First-principles data

compound; symmetry; theory; ε_1 at 633 nm; ε_2 at 633 nm
Y4N3S; P6_3/mmc, hexagonal; r2SCAN meta-GGA; 1.3; 0.83
Zr3PtS; Cmcm; r2SCAN meta-GGA; -2.8; 23
SrLaNi2Sb2; P-3m1, trigonal; r2SCAN meta-GGA; -0.35; 11
Pd12Sn3Te; P4/mmm, tetragonal; r2SCAN meta-GGA; -5.6; 34
CuAu4Zn2Al; R-3m, rhombohedral; r2SCAN meta-GGA; -12; 14
BaAg2Ga6; Immm, orthorhombic; r2SCAN meta-GGA; -0.67; 30
TiW2Ru5B2; P4/mbm; r2SCAN meta-GGA; 24; 29
NiZr2Se6; C2/m, monoclinic; r2SCAN+rVV10; 6.4; 7.3
Ca3Au2Al4; C2/m; r2SCAN meta-GGA; -7.6; 18
Mg5Au3; I4/mcm; r2SCAN meta-GGA; -24; 12
CaMg2Pd2Ge2; R-3m, rhombohedral; r2SCAN meta-GGA; -3.8; 6.9
Mg3Rh2Au; P4/mmm, tetragonal; r2SCAN meta-GGA; -12; 17
Ta6Mo; I4/mmm, tetragonal; r2SCAN meta-GGA; -0.75; 12
Ca2Ir2In3Al; Cm, monoclinic; r2SCAN meta-GGA; -2.1; 15
Pd7SnSi2; I4/mmm; r2SCAN meta-GGA; -4.3; 19
UCoAs2; P4/nmm; r2SCAN meta-GGA; 2.0; 20
Cu2TaF8; P-3m1, trigonal; r2SCAN+U; 2.1; 0.20
Ti2FeNi; P4/mmm, tetragonal; r2SCAN meta-GGA; 3.9; 20
Ag4ZnIn2; C2/m, monoclinic; r2SCAN meta-GGA; -20; 20
Ba3CaZn4; P4/mmm, tetragonal; r2SCAN meta-GGA; -4.8; 11
Y3MgRhIr2Sn2; Amm2; r2SCAN meta-GGA; 0.89; 15
HfZr3Sb4; P3m1; r2SCAN meta-GGA; 2.0; 13
Zr5TaN6; C2/m, monoclinic; r2SCAN meta-GGA; -17; 2.2
CaPd2Ga; P6_3/mmc, hexagonal; r2SCAN meta-GGA; -4.4; 4.7
La4Rh8P9; Cmcm; r2SCAN meta-GGA; 5.0; 17
La2Ni4SnAs3; P-4m2; r2SCAN meta-GGA; 2.7; 14
Sc6NiRu5; Immm, orthorhombic; r2SCAN meta-GGA; 2.3; 10
TiRhAl; P-62m; r2SCAN meta-GGA; 7.4; 26
L12 NbRu3; -; r2SCAN meta-GGA; -0.57; 26
Sr2LaRh4Sn3; P-4m2, tetragonal; r2SCAN meta-GGA; 4.8; 15
Y6GaSi2; Immm, orthorhombic; r2SCAN meta-GGA; 1.5; 19
Hf3AuC2; P6_3/mmc, hexagonal; r2SCAN meta-GGA; -0.78; 21